Crystal  Method  Remark  Allen–Feldman thermal conductivity κ_AF at T = 600 K [W/(m K)]
amorphous Zn68In32 oxide  r²SCAN+rVV10  a learned potential made the glass; this method failed its lab check; its conductivities tend to be low  0.878